Calculated properties

| Compound | Case | Functional | Remark | Result |
|---|---|---|---|---|
| F-bearing amorphous HfO2, rearranged | recoil ejection of HfF from the surface, Hf at z_top − 3.49 Å (z_top = highest atom), HfF kicked as one unit along the outward normal with its shared ligands, bonded to the surface via 4 Hf-O, 2 Hf-F and 1 F-Hf, A = 1.19 nm², T = 0 K, 26.12 eV recoil, single trajectory, fragment = kicked atoms + ligands that went with them − any that came off | r2SCAN molecular dynamics | a learned potential made the glass | rise of the departing fragment at a time of 231.98 fs 6.53 Å; rise of the departing fragment at a time of 260.64 fs 7.01 Å; rise of the departing fragment at a time of 292.29 fs 7.50 Å |
| reconstructed a-SiO2 surface with OH, further modified with 2.8 HF per nm² | recoil ejection of SiF2 from the surface, 20.83 eV recoil of SiF2 as a whole along the outward surface normal, 2 Si-O bonds to the surface, Si 3.09 Å below the highest atom, 1.45 nm² cell, 0 K, single trajectory, departing fragment = kicked atoms plus any ligands still attached, minus any atoms that broke away | r2SCAN molecular dynamics | a learned potential made the glass | rise of the departing fragment at a time of 6.9 fs 0.53 Å; rise of the departing fragment at a time of 13.7 fs 1.01 Å; rise of the departing fragment at a time of 22.53 fs 1.55 Å; rise of the departing fragment at a time of 32.47 fs 2.05 Å; rise of the departing fragment at a time of 45.17 fs 2.53 Å; rise of the departing fragment at a time of 63.17 fs 3.01 Å |
| originally bare monoclinic ZrO2(-111) on which O has been replaced by 2 Cl at 5.3 per nm² | recoil ejection of ZrCl3 from the surface, 2.031 eV recoil of ZrCl3 as a whole along the outward surface normal, 3 Zr-Cl bonds to the surface, Zr 1.59 Å below the highest atom, 1.33 nm² cell, 0 K, single trajectory, departing fragment = kicked atoms plus any ligands still attached, minus any atoms that broke away | r2SCAN molecular dynamics | may be off, as the trajectory didn't conserve energy well | rise of the departing fragment at a time of 38.04 fs 0.50 Å; rise of the departing fragment at a time of 98.04 fs 1.01 Å; rise of the departing fragment at a time of 257.04 fs 1.50 Å; rise of the departing fragment at a time of 410.03 fs 2.01 Å |
| reconstructed a-InGaZnO4 surface with OH, further modified with 3.4 HCl per nm² | recoil ejection of ZnCl from the surface, 5.227 eV recoil of ZnCl as a whole along the outward surface normal, 2 Zn-O bonds to the surface, Zn 1.08 Å below the highest atom, 1.16 nm² cell, 0 K, single trajectory, departing fragment = kicked atoms plus any ligands still attached, minus any atoms that broke away | r2SCAN molecular dynamics | may be off, as the trajectory didn't conserve energy well; a learned potential made the glass | rise of the departing fragment at a time of 227.8 fs 3.50 Å |